Computed values

- LaNi2SnP (space group P4/nmm), (100) surface, 6.4 Å film: SevenNet-0 (machine-learned potential) surface energy 0.85 J/m2
- PtPdS4 (space group C2/m): r²SCAN+D3(BJ) mean electron effective mass 0.53 m_e
- intermetallic TaAu4 (space group C2/m): PBEsol density of states within about 0.4 eV of the Fermi level 0.656 states/eV per atom
- corundum-type V2O3 (space group R-3c): r2SCAN formation energy -2.68 eV/atom; vs observed: formation enthalpy = -1218.8 kJ/mol, or -2.5264 eV/atom (hexagonal, 298 K)
- palmierite-type Sr3V2O8, Ir_Sr (10-fold site), substituted fraction x = 1/6: PBEsol net spin moment of the cell 3 μB
- intermetallic Ca2Pt3Zn (space group R-3m), O_i^{0}, supercell size: 24 atoms, reference: pure elements: r2SCAN formation energy -1.52 eV
- GeSe, Al substituting for Ge in a sheet, 3.7% Al: r2SCAN (remark: doubtful) ionization energy 4.93 eV
- Sc4Ga2CN (space group P-3m1), neutral Ga-on-Sc antisite (next to 3 C), 32-atom cell: BLYP density of states within about 0.4 eV of the Fermi level 0.526 states/eV per atom
- Sr8Sb5S (space group I-4), V_Sb^{0} (site 1 of 2), 28 atoms per supercell: BLYP (remark: doubtful: the average over energy may be far from the value at the Fermi level itself, and can even change the other way) density of states within about 0.4 eV of the Fermi level 0.113 states/eV per atom
- OsTlOCl4 (space group C2/m), sheet, 1 layer: HSE06 calculated band gap 0.00 eV
- Fe2PtCo6 (space group C2/m): PBEsol net magnetic moment 1.70 μB/atom
- In5Ga2P6As (space group Cm): MACE-MPA-0 (machine-learned potential) bulk modulus 68 GPa
- platinum titanium niobium sulfide (PtTiNb2S8) (space group P3m1), W_Nb (site 2 of 2), substituted fraction x = 1/8: EV93 density of states within about 0.4 eV of the Fermi level 0.357 states/eV per atom
- intermetallic Ta3Al, (010)-oriented slab, thickness: approx. 10 Å, indexing: ordered cell, substitution: In for outermost Al: HSE12 work function 4.78 eV
- A15 Mo3Si (space group Pm-3n), Nb_Si, 25% Nb doping: HSE06 density of states within about 0.4 eV of the Fermi level 0.431 states/eV per atom
- Pb4Se3Te (space group Imm2), Sb substituting for Pb (site 2 of 3), 1 in 16: MS1 (remark: doubtful: it includes the strain energy of another functional's geometry) substitution energy 1.19 eV
- intermetallic UAu2(10-10) surface (space group P6/mmm), 12.4-Å-thick slab: r2SCAN (remark: not the ground state) work function 4.56 eV
- Sr2Zn2BiAsF2 (space group Imma): SevenNet-0 (machine-learned potential) (remark: doubtful: the cell is unstable against strain in DFT) bulk modulus 47 GPa
- TiNi5Si (space group P4/mmm): HSE06 density of states within about 0.4 eV of the Fermi level 0.244 states/eV per atom
- intermetallic ScZrTiAl (space group P4/nmm), Zr_Ti^{0}, 32 atoms per supercell: r2SCAN density of states within about 0.4 eV of the Fermi level 0.952 states/eV per atom
- copper cadmium aluminum sulfide (CuCdAlS3) (space group Cm), V_S^{0} (next to 2 Al, 1 Cd and 1 Cu), supercell size: 36 atoms, reference: pure elements: PBEsol formation energy 3.52 eV
- AsSeCl (space group P6_3mc), 2D sheet, 5-layer slab: r²SCAN+D4 cleavage energy 0.43 J/m2
- intermetallic NbMo3 (space group P4/mmm): r2SCAN density of states within about 0.4 eV of the Fermi level 0.506 states/eV per atom
- In8P5Sb3 (space group P1), Te_Sb (site 1 of 3), substituted fraction x = 1/6: r2SCAN (remark: doubtful) substitution energy 0.05 eV
- CaInB2O6 (space group R-3), Si_In, substituted fraction x = 1/4: HSE06 density of states within about 0.4 eV of the Fermi level 0.351 states/eV per atom
- chromium nitride (Cr3N) (space group P312), Cr_N^{0}, 24-atom supercell, N-rich conditions: HSE06 (remark: doubtful: it includes the strain energy of another functional's geometry) formation energy 4.17 eV
- Ba2SiSeS4 (space group Cm): PBEsol density 3.950 g/cm³, mean distance to the nearest neighbour 2.404 Å, lattice constant a 8.305 Å, lattice constant b 10.03 Å, lattice constant c 6.493 Å, β of the conventional cell 127.5 °
- intermetallic YGa4Al (space group Pmma), Al_i^{0}, supercell size: 48 atoms, reference: pure elements: LDA (remark: doubtful: it includes the strain energy of another functional's geometry) formation energy -0.24 eV
- CdHgO2 (space group R-3m), (11-20) surface, 3.5 Å film: PBEsol ionization energy 5.85 eV
- Ag5Se4 (space group I4/m), Cu substituting for Ag (6-fold site), 1 in 15: PBEsol density of states within about 0.4 eV of the Fermi level 0.468 states/eV per atom
- lithium phosphide (LiP) (space group P2_1/c), (010) facet, 4.9-Å-thick slab: HSEsol calculated smallest direct gap 0.483 eV
- La4Te3S (space group R-3m): r2SCAN lattice constant a 4.442 Å, lattice constant c 44.84 Å, density 6.310 g/cm³, mean distance to the nearest neighbour 3.130 Å, shortest distance between two atoms 2.976 Å